Calculated properties

reaction Ru(Me-amd)2(CO)2* → Ru(CH3NC(CH3)NCH2)(Me-amd)(CO)2* + H* on Ru(0001) precovered with 5.7 NH per nm², 1.59 nm² cell, Me-amd: N,N'-dimethylacetamidinate by r2SCAN+rVV10//rev-vdW-DF2 (remark: the same calculation in rev-vdW-DF2 missed its lab check on clean surfaces' barriers; the clean surface was searched harder than the layer) => ETS(covered) − ETS(clean), both relative to the gas phase 1.42 eV
aluminum arsenide, (C_As–V_As) defect complex, charge 0, atom: As with 4 Al at 2.46 to 2.49 Å, 3.9 Å from the defect by PBEsol ΔSCF on r2SCAN geometries (remark: such values missed their lab check; one k-point can split like atoms by about 0.3 eV) => As 3d core-level binding energy shift from the defect-free crystal 0.11 eV
4H-silicon carbide (P63mc, hexagonal), (P_Si–Sc_Si) defect complex, polytype 4H, defect charge 0, Si position with 4-fold C coordination at 1.88-1.89 Å by r2SCAN meta-GGA (remark: such values missed their lab check) => initial-state Si 2p BE shift vs. pristine bulk (one atom, 4.6 Å from defect center) 0.06 eV, initial-state Si 2p BE shift vs. pristine bulk (one atom, 4.7 Å from defect center) -0.22 eV
gallium nitride, point defect Hg_Ga, charge 0, spin 1/2, about Cs symmetry, nucleus: Ga with 4 N at 1.92 to 1.96 Å, 5.18 Å from the atom with the most spin, mean of 2 alike by HSE06 hybrid DFT => ⁶⁹Ga quadrupole coupling constant -6.89 MHz, asymmetry parameter η 0.63, Voronoi spin population of the atom 0.003 electrons, l = 1 component of the spin population in the atom's PAW sphere 0.001 electrons, d-projected spin magnetization within the atom's PAW sphere 0.003 electrons
inward transport of N at the Si-terminated hexagonal MoSi2(10-11) surface, 9.8 N/nm² adlayer (7/cell), weakest-bound atom, subsurface ≤ 2.15 Å deep → 2.15–4.3 Å deep, most stable site of each range, rest on the surface by BEEF-vdW + harmonic transition-state theory on rescaled rev-vdW-DF2 geometries and vibrations (remark: not checked against measurements; the layer reconstructs the surface, and other reconstructions may be lower; a whole plane shifted sideways, so it may depend on the slab's size) => log₁₀[k(200 °C)/s⁻¹] -15.6, log₁₀[k(300 °C)/s⁻¹] -10.6, log₁₀[k(400 °C)/s⁻¹] -7.1
a-Ga-Zn-O (cation ratio Ga:Zn = 1:5), Zn atom (with a share of the trapped electrons; neighbours O at 1.95 and 2.13 Å; H at 1.64 Å; nearest metal Zn at 2.40 Å; 1.6 Å from the defect) at an O vacancy holding one H (charge -1; as H on metal; the missing O was bonded to 1 Ga and 3 Zn; nearest metals Zn at 1.6 Å, Zn at 2.2 Å, Zn at 2.2 Å, Ga at 2.3 Å and Zn at 3.3 Å) by r2SCAN ΔSCF (remark: not checked against measurements; a learned potential made the glass; it may ionize in a larger cell; metals trap two of the electrons, and in HSE06 such forms are almost never as stable as charge +1; without the cell's charged background, about 0.2 eV higher per unit of positive charge) => core-electron binding energy shift ΔCEBE of Zn 2p from the Zn mean in the defect-free film 0.19 eV
oxygen vacancy near the interface between Al2O3 and In-terminated InAs(001), 4.5 Å into the amorphous Al2O3 from interface 2, the lower cation-terminated (001) face of InAs against Al2O3, at a site bonded to 3 Al by HSE06 hybrid DFT (remark: one site in one model) => net spin magnetic moment in charge state +1 1 μ_B, smallest Al-Al interatomic distance across the vacant site (charge state +1) 3.08 Å, largest Hirshfeld atomic magnetic moment, on Al, in charge state +1 0.33 μ_B
a-Ga-Zn-O (cation ratio Ga:Zn = 1:1), O atom (bonded to 3 Ga and 1 Zn; to 2 Ga and 1 Zn without the defect; 2.44 Å from the defect) at an O vacancy holding two H (charge 0; as two H on metals; the missing O was bonded to 2 Ga and 1 Zn; nearest metals Ga at 1.8 Å, Ga at 1.9 Å, Zn at 2.4 Å, Zn at 2.6 Å and Ga at 3.4 Å) by r2SCAN meta-GGA (remark: not checked against measurements; a learned potential made the glass; includes a lasting rearrangement of the glass; with the core hole its sign may differ) => initial-state O 1s binding energy relative to the average for oxygen in the defect-free film 0.39 eV, initial-state oxygen 1s core-electron binding energy minus that of the same atom without the defect 0.49 eV